Computed values

PBEsol on rescaled r²SCAN geometries gives Cl at a vacancy trap on the Al sublattice of cubic nickel monoaluminide (Pm3̄m) (remark: not checked against measurements; the small cell strains the interstitial, raising its energy; the lone vacancy reconstructs, with one Ni atom moved from its own site to a site of Al) a common logarithm of the vacancy content per matrix atom that puts half of the Cl in Cl–vacancy complexes at 100 °C of -52.0, a common logarithm of the vacancy content per matrix atom that puts half of the Cl in Cl–vacancy complexes at 400 °C of -28.9 and a common logarithm of the vacancy content per matrix atom that puts half of the Cl in Cl–vacancy complexes at 800 °C of -18.2.